Computed values

tetragonal TiMoCN in #123 by GGA-PBEsol => enthalpy of formation -0.78 eV per atom
Ta2CuCo3Ni2 in Cmmm by AM05 (remark: doubtful: it includes the strain energy of another functional's geometry) => enthalpy of formation -0.25 eV per atom
tetragonal La$_{4}$Ni$_{8}$AgPdSb$_{6}$ in #121 by r²SCAN => enthalpy of formation -0.70 eV per atom
hexagonal Cu$_{2}$Bi in #194 by vdW-DF-C09 (remark: doubtful: it includes the strain energy of another functional's geometry) => enthalpy of formation 0.42 eV per atom
cubic Pb$_{2}$FeNbO$_{6}$ in #225 by MS0 (remark: not the ground state; doubtful) => enthalpy of formation -1.80 eV per atom
monoclinic C$_{14}$H$_{18}$Ag$_{2}$Cl$_{4}$N$_{2}$ in #12 by TPSS (remark: doubtful: it includes the strain energy of another functional's geometry) => enthalpy of formation -0.15 eV per atom
orthorhombic CaMgSn$_{2}$O$_{6}$ in #31 by GGA-PBEsol => enthalpy of formation -2.24 eV per atom
orthorhombic Ta$_{5}$Rh in #65 by GGA-PBEsol => enthalpy of formation -0.20 eV per atom